{"compound": "yavapaiite-type BaMoP₂O₈", "method": "GGA-PBEsol", "magnetic moment per atom [Bohr magnetons per atom]": 0.17}
{"compound": "ZrTiN2", "space_group": "Amm2", "system": "neutral Ti vacancy (site 1 of 3), 24-atom cell, from the pure elements", "method": "r²SCAN", "energy of formation [eV]": 2.43}
{"compound": "GaNO₄", "space_group": "I-4, #82", "system": "point defect Sn_Ga, sublattice concentration 1/4", "method": "GGA-PBEsol", "a-axis length [Å]": 4.644, "c lattice constant [Å]": 6.480, "average nearest-neighbor distance at the 4-coordinate dopant site [Å]": 2.171, "relative change in volume per atom [%]": 5.199}
{"compound": "IrO₂ (iridium oxide)", "space_group": "P4₂/mnm, #136", "method": "GGA-PBEsol", "density of states N(E) averaged over approximately EF ± 0.2 eV [states/eV per atom]": 0.496}
{"compound": "SnGeTe2", "space_group": "Cm", "method": "HSE", "theoretical lowest direct bandgap [eV]": 0.519}
{"compound": "H₂MnO₂", "system": "neutral point defect v_O in a sheet, simulation box of 35 atoms", "method": "GGA-PBEsol", "remark": "not the ground state; doubtful", "E_vac − E_VBM [eV]": 2.03}
{"compound": "SrZn₂Sb₂ (strontium zinc antimonide)", "space_group": "P-3m1, #164", "method": "GGA-PBEsol", "E_form [eV/atom]": -0.46}
{"compound": "Bi₃Te₂Se", "space_group": "P3m1, #156", "method": "GFN1-xTB (tight binding)", "C44 [GPa]": 39.85, "isotropic Poisson ratio (VRH)": 0.359}
{"compound": "wurtzite ZnO", "system": "(10-10)-oriented surface, 5.7-Å-thick slab", "method": "PBEsol+D3", "remark": "doubtful: it includes the strain energy of another functional's geometry", "surface energy σ [J/m²]": 1.32}
{"compound": "Zn4SeS3", "space_group": "P-43m", "method": "GGA-PBEsol", "cell volume per atom [A^3/atom]": 19.9}
{"compound": "W₂MoGe₂Si₄", "space_group": "C2/m, #12", "method": "r²SCAN", "a-axis length [Å]": 12.15, "cell parameter along the b axis [Å]": 4.592, "c lattice constant [Å]": 4.582, "mass density [g/cm³]": 9.534, "average distance from each atom to its closest neighbor [Å]": 2.595, "∠(a, c) of the conventional cell [deg]": 100.7}
{"compound": "MgZn₅O₆ (magnesium zinc oxide)", "space_group": "P31m, #157", "method": "HSE06@PBE", "theoretical lowest direct bandgap [eV]": 2.991}
{"compound": "In₂GaAl₂N₅ (indium gallium aluminum nitride)", "space_group": "R3m, #160", "system": "point defect S_N (next to 3 Ga and 1 In), sublattice concentration 1/15", "method": "GGA-PBE", "a-axis length [Å]": 3.354, "c lattice constant [Å]": 41.80, "average nearest-neighbor distance at the 4-coordinate dopant site [Å]": 2.408, "relative change in volume per atom [%]": 4.825}
{"compound": "SnGeS₂Se₂", "space_group": "Pm, #6", "system": "2D slab, 2-layer slab", "method": "PBE+D3(BJ)", "remark": "doubtful", "E_vac − E_VBM [eV]": 6.15}
{"compound": "CoNiSi (cobalt nickel silicide)", "space_group": "Pnma, #62", "system": "(010)-oriented surface, 7.3-Å-thick slab", "method": "GGA-PBE", "remark": "doubtful: it includes the strain energy of another functional's geometry", "surface energy σ [J/m²]": 2.26}
{"compound": "NbMoN₂ (niobium molybdenum nitride)", "space_group": "P6₃/mmc, #194", "system": "point defect Bi_Nb, sublattice concentration 1/8", "method": "GGA-PBE", "a-axis length [Å]": 2.899, "c lattice constant [Å]": 11.88, "average nearest-neighbor distance at the 6-coordinate dopant site [Å]": 2.503, "relative change in volume per atom [%]": 3.252}